DFT results

According to DD-PBE0 on HSE06 geometries, a Cd substitutional on Ga in monoclinic Ga2O3 (charge +1, spin 1, on the Ga site with 6 O at a mean 2.00 Å, about Cs symmetry, nucleus: Cd with 6 O at 2.06 to 2.20 Å, part of the defect, 2.17 Å from the atom with the most spin) (remark: the isotropic part lacks core polarization) has a Fermi contact coupling constant of ¹¹¹Cd of 526 MHz and a ¹¹¹Cd dipolar hyperfine constant A_dip (A∥ = A_iso + 2A_dip) of 9.48 MHz.